Computed values

Mg4SeTe3 (Cmmm) was studied in r2SCAN, where its elastic Debye temperature equals 314.2 K.
Within LDA, rock-salt CsBr is found to have a volume of 43.5 Å³/atom.
Within PBEsol, K2InScS4 (P-3m1) is found to have a formation energy of -1.38 eV/atom.
Within HSE06, Ca2AgCd (P4/mmm) (lattice fixed to that of Ca2AgIn) is found to have a density of states within about 0.2 eV of the Fermi level of 0.688 states/eV per atom and a mean Fermi velocity of 5.959 10⁵ m/s.
Within r2SCAN, Hg3ZnTe4 (I-42m) (remark: without LO-TO splitting) is found to have a highest zone-center phonon of 169 cm-1.
Within PBEsol, GeGa2O4 (Ama2) (-2% biaxial strain in the (010) plane) is found to have an energy relative to the unstrained cell of 4.896 meV/atom and a mean in-plane stress, positive in tension of -2.723 GPa.
GaAl6P2As5 (R3m) was studied in HSE06, where its calculated band gap equals 1.95 eV.
Within PBEsol, Cu3AgSi2Se6 (P1) is found to have an electron effective mass of 0.08 m_e.
TlMgGaI2Br4 (C2) (lattice fixed to that of TlMgInI2Br4) was studied in LDA (remark: doubtful: it relaxed to a cell whose proportions differ from the given one's by over 8%), where its calculated smallest direct gap equals 1.467 eV.
Within vdW-DF3-opt2, MgCd3 (Pm-3m) is found to have a density of states within about 0.2 eV of the Fermi level of 0.376 states/eV per atom and a mean Fermi velocity of 12.55 10⁵ m/s.
Cu2CdSiSeTe3 (Cm) was studied in r2SCAN, where its lowest optical phonon at the zone centre (negative if imaginary) equals 44.96 cm⁻¹.
ZnHgSeTe (Cm) was studied in r2SCAN, where its shear modulus (Hill average) equals 17.49 GPa, its Young's modulus (Hill average) equals 46.82 GPa, its highest zone-centre vibration of the computed cell equals 213.5 cm⁻¹, its Poisson's ratio (Hill average) equals 0.339, its longitudinal speed of sound in a polycrystal equals 3.252 km/s and its transverse speed of sound in a polycrystal equals 1.606 km/s.
Be2CdZn3Se6 (P3m1) was studied in PBEsol, where its hole mass (harmonic mean over directions) equals 0.462 m_e, its shear modulus (Hill average) equals 28.99 GPa, its Young's modulus (Hill average) equals 75.67 GPa, its elastic constant C11 equals 99.93 GPa and its elastic constant C12 equals 45.63 GPa.
Zn4S2SeTe (I-4) was studied in Stillinger-Weber (force field) (remark: without LO-TO splitting), where its highest zone-center phonon equals 436 cm-1.
Cu5Sn2 (P4/mmm) was studied in HSE06, where its density of states within about 0.2 eV of the Fermi level equals 0.250 states/eV per atom.
Within AM05, B4N2AsP (Pm) (under an applied pressure of 1.5 GPa) is found to have a density of states within about 0.2 eV of the Fermi level of 0.041 states/eV per atom.
Within r2SCAN, HfVF6 (Fm-3m) is found to have a lowest optical phonon at the zone centre (negative if imaginary) of -32.65 cm⁻¹.
Within HSE06, Pb7Ge9 (P3m1) (remark: without LO-TO splitting) is found to have a highest zone-center phonon of 249 cm-1.
TiV2Ru (F-43m) (under an applied pressure of 6 GPa) was studied in WC, where its density of states within about 0.2 eV of the Fermi level equals 1.115 states/eV per atom and its mean Fermi velocity equals 3.884 10⁵ m/s.
Within PET-OMat-S (machine-learned potential), LaYMo2B2N2 (P4mm) is found to have an elastic constant C44 of 83.56 GPa and a Poisson's ratio (Hill average) of 0.308.
Within SevenNet-0 (machine-learned potential), Pb5SeTe4 (R-3m) is found to have a bulk modulus of 39 GPa.
Cd2Hg4STe5 (P3m1) ([1-100] axis strained uniaxially by +1.5%) was studied in PBE0 (remark: doubtful), where its calculated band gap equals 0.41 eV.
Within rSCAN, CaAu2Si2 (I4/mmm) is found to have a calculated band gap of 0.00 eV.
SiP (R-3m) (under an applied pressure of 4.5 GPa) was studied in SevenNet-l3i5+D3(BJ) (machine-learned potential), where its lowest optical phonon at the zone centre (negative if imaginary) equals 89.55 cm⁻¹.
Within HISS+SOC, Ti2SiGe3 (Cm) is found to have a density of states within about 0.2 eV of the Fermi level of 0.355 states/eV per atom.
BaLa2ZnTe5 (I4/mcm) was studied in r²SCAN+D4, where its volume equals 33.1 Å³/atom.
Within r2SCAN, HfVW (P3m1) is found to have a resistivity at 300 K of 40.5 μΩ cm.
MgCd3Se4 (P-43m) was studied in r2SCAN, where its formation energy equals -0.94 eV/atom.
MgCdZnO3 (P-3m1) was studied in PBEsol (remark: without LO-TO splitting), where its highest zone-center phonon equals 587 cm-1.
Within PBEsol, Cd2Hg2ZnTe5 (R3m) is found to have a lowest optical phonon at the zone centre (negative if imaginary) of 18.32 cm⁻¹, a mean lattice thermal conductivity at 300 K of 1.719 W/(m K), a lattice thermal conductivity across the c axis at 300 K of 2.013 W/(m K) and a mean lattice thermal conductivity at 300 K with a single isotope of each element of 1.731 W/(m K).
Within PBEsol, Nowotny–Juza LiZnP is found to have a Poisson's ratio (Hill average) of 0.190, a longitudinal speed of sound in a polycrystal of 6.184 km/s, a transverse speed of sound in a polycrystal of 3.827 km/s and an elastic Debye temperature of 507.0 K.
CuCdAlSe3 (Cm) was studied in PBEsol (remark: doubtful: the gap is so narrow that the bands may be inverted), where its hole mass (harmonic mean over directions) equals 0.137 m_e.